Simulation summary

Crystal & Symmetry & Case & Method & Remark & Result & observed \\
\hline
orthorhombic Fe5CoSn2 & Amm2 & - & r2SCAN & - & V/N 14.1 A^3/atom & - \\
hexagonal Nb2MoTe4 & P6_1 & - & r2SCAN+rVV10 & - & V/N 25.5 A^3/atom & - \\
monoclinic SnGeSiS6 & P2_1/c & - & r2SCAN+rVV10 & - & enthalpy of formation -0.54 eV/atom & - \\
cubic Ba3Sn3Bi4 & I-43d & - & r2SCAN & - & V/N 37.7 A^3/atom & - \\
MnSi2B2O8 & P-3 & - & r2SCAN+U & the magnetic order is undecided & net magnetic moment μ 0.00 μB/atom & - \\
Ti5W3In2 & Pmmm & - & r2SCAN & - & volumetric mass density 9.84 g/cm3; E_hull (compound itself excluded from the hull) 13 meV atom⁻¹; E_coh 5.39 eV/atom; DOS at EF 0.59 per eV per atom & - \\
rhombohedral calcium metasilicate (CaSiO3) & R-3 & - & r2SCAN & - & enthalpy of formation -3.02 eV/atom & CaSiO3 (pseudo-wollastonite): formation enthalpy -376.6 kcal/mol (298 K) \\
monoclinic LiScMn3Si8B48 & Pm & - & r2SCAN & - & largest local moment 3.81 μB; net magnetization 0.27 T; absolute value of the spin polarization at EF 100 %; ferromagnetic stabilization energy relative to the lowest competing magnetic order 14 meV per magnetic atom & - \\
orthorhombic SrCuMn2O5 & Cmcm & - & r2SCAN+U & - & V/N 12.9 A^3/atom & - \\
Ra6Bi2O11 & C2/c & - & r2SCAN & - & net magnetic moment μ 0.00 μB/atom & - \\
monoclinic NbWS5 & P2_1/m & - & r2SCAN+rVV10 & - & volumetric mass density 5.40 g/cm3; E_hull (compound itself excluded from the hull) 65 meV atom⁻¹; E_coh 5.25 eV/atom; DOS at EF 0.13 per eV per atom & - \\
ZnSiO3 & Fmmm & - & r2SCAN & - & net magnetic moment μ 0.00 μB/atom & - \\
LaHf4Mo2 & Cmmm & - & r2SCAN & - & enthalpy of formation 0.01 eV/atom & - \\
monoclinic In3AsS6 & C2/c & - & r2SCAN+rVV10 & - & volumetric mass density 4.28 g/cm3; E_hull (compound itself excluded from the hull) 26 meV atom⁻¹; E_coh 3.54 eV/atom & - \\
monoclinic PdAs2S4 & P2_1/c & - & r2SCAN+rVV10 & - & volumetric mass density 3.98 g/cm3; E_hull (compound itself excluded from the hull) 165 meV atom⁻¹; E_coh 3.36 eV/atom & - \\
tetragonal LaCoGe(114) surface & I4_1md & - & r2SCAN & - & surface formation energy 1.22 J m⁻² & - \\
monoclinic LiMn4O8 & Cm & - & r2SCAN+U & - & shear modulus G 67 GPa; Young's modulus (Y) 170 GPa & - \\
trigonal Co2Sn2Ge & P-3m1 & - & r2SCAN & - & V/N 16.1 A^3/atom & - \\
tetragonal MnCoGa4 & P4/mmm & double counting: fixed, bands: pbesol, kelvin: 600 & PBEsol+DMFT at 600 K with a fixed double counting & - & DMFT magnetic-ion character of the band-edge states (lesser of the two edge values, 0 if there is no gap or a broad band defines it) 0.00 % & - \\
orthorhombic Ti5CrB9 & Cmcm & - & r2SCAN & - & volumetric mass density 4.79 g/cm3; E_hull (compound itself excluded from the hull) 41 meV atom⁻¹; E_coh 6.48 eV/atom; DOS at EF 0.19 per eV per atom & - \\
orthorhombic Ba2Mg3O5 & Cmc2_1 & - & r2SCAN & - & calculated band gap 2.72 eV & - \\
hexagonal LiMnGe & P6_3/mmc & - & r2SCAN & - & net magnetic moment μ 1.31 μB/atom & - \\
tetragonal RaBa2HfO5 & P4mm & - & r2SCAN & - & enthalpy of formation -3.21 eV/atom & - \\
orthorhombic YMgCu4 & Cmmm & - & r2SCAN & - & V/N 15.9 A^3/atom & - \\